Computed values

When the Ge–Y complex (Ge_Al–Y_Al) in corundum (Al2O3) (charge +1, atom: O with 2 Al at 1.86 to 1.91 Å, 1 Ge at 1.94 Å and 1 Y at 2.35 Å, 1.9 Å from the defect) is calculated with DFT-r2SCAN, the Bader charge of O (ground state) is -1.52 e and the change in the Bader charge of O (from the perfect crystal) is 0.16 e.
When C on O's site next to Ta on Hf's site in monoclinic HfO2 (space group P21/c) (charge +3, on the O site with 3 Hf at 2.04 to 2.14 Å) is calculated with DFT-r2SCAN, the Bader charge of O (mean over 2 atoms 4.1 Å from the defect's centre) is -1.32 e and the Bader charge of Hf (one atom 4.2 Å from the defect's centre) is 2.65 e.
When interstitial Ir (Ir_i) in alpha-quartz SiO2 (charge +3, atom: O with 2 Si at 1.71 to 1.72 Å and 1 Ir at 2.14 Å, 2.1 Å from the defect) is calculated with DFT-r2SCAN, the Bader charge of O (ground state) is -1.45 e and the change in the Bader charge of O (from the perfect crystal) is 0.17 e.
When an O atom (bonded to C; accepting 3 H bonds from O) of intact adsorbed hexafluoroacetylacetone (enol) on hydroxyl-covered hexagonal La2O3(0001) bearing 10.0 OH groups per square nanometer (adsorbed at a surface density of 0.83 × 10¹⁴ per cm²) is calculated with r²SCAN on r²SCAN+rVV10 geometries (remark: one of several forms of this termination; the surface is metastable, as it has a lower form; a bond of the surface opens), the Bader charge of O (ground state) is -1.25 e.
We ran DFT-r2SCAN on the La–vacancy complex (La_Hf–V_O) in HfZrO4 (space group Pc) (polar orthorhombic phase, Hf and Zr in alternate (001) planes, charge -1, on the O site with 2 Hf at 2.04 to 2.13 Å and 1 Zr at 2.17 Å, atom: O with 2 Zr at 2.10 to 2.24 Å, 1 Hf at 2.15 Å and 1 La at 2.47 Å, 2.5 Å from the defect) (remark: the vacancy's electrons may be shared out unevenly) and found that its Bader charge of O (ground state) is -1.34 e and its change in the Bader charge of O (from the perfect crystal) is 0.00 e.
We ran DFT-r2SCAN on the Al–C complex (Al_Zr–C_O) in monoclinic ZrO2 (q = +1, 3-fold coordinated O site, host O–Zr bond lengths 2.05–2.16 Å) and found that its Bader charge of O (mean over 2 atoms 2.0 Å from the defect's centre) is -1.22 e, its Bader charge of O (one atom 2.4 Å from the defect's centre) is -1.44 e, its Bader charge of O (one atom 2.5 Å from the defect's centre) is -1.45 e, its Bader charge of Zr (one atom 2.7 Å from the defect's centre) is 2.51 e, its Bader charge of O (one atom 2.8 Å from the defect's centre) is -1.45 e and its Bader charge of O (one atom 2.9 Å from the defect's centre) is -1.44 e.